Computed values

optB88-vdW//rev-vdW-DF2 gives the reaction CH3NH* → CH2NH* + H* on Al-terminated D023-ZrAl3(110) (remark: the same calculation in rev-vdW-DF2 missed its lab check) an E_a from the adsorbed reactant of 2.10 eV.
rev-vdW-DF2 predicts that the conversion of adsorbed 1,3-cyclohexadiene into cyclo[CH2CHCHCHCHCH]* and H* on Ir(111) precovered with 6.8 Cl/nm² (1.03 nm² cell, chd: 1,3-cyclohexadiene) (remark: this method missed its lab check on clean surfaces' barriers; the barrier may be too high, as the path starts above the reactants' lowest state; the layer rearranges into a higher form than its reference, and a lower one may exist) has an E_a from the adsorbed reactant of 0.63 eV and an E_TS(covered) − E_TS(clean), both relative to the gas phase of 1.36 eV.
rev-vdW-DF2 gives the reaction AlH3(N(CH3)3)* → AlH3* + N(CH3)3* on Al-terminated Al3Ta(110) precovered with 17.9 Ta per nm² (1.4 nm² cell) (remark: this method missed its lab check on clean surfaces' barriers; a bond is so stretched that an adsorbate may be little more than its pieces; an adsorbed state may be short-lived; it may split as it lands; further bonds break past the saddle) an E_a from the adsorbed reactant of 0.90 eV.
r2SCAN+rVV10//rev-vdW-DF2 gives Co(CO)3(NO)_ads → Co(CO)2(NO)_ads + CO_ads on the Al/Co-terminated (110) face of CoAl (areal density of preadsorbed Co = 17.6 nm⁻²) (lateral cell area: 0.91 nm²) (remark: the same calculation in rev-vdW-DF2 missed its lab check on clean surfaces' barriers; the energy of spin polarization is rev-vdW-DF2's; it may split as it lands; only an estimate, as no saddle converged; the slab's lower magnetic state isn't used; further bonds break past the saddle) an E_a from the adsorbed reactant of 0.14 eV.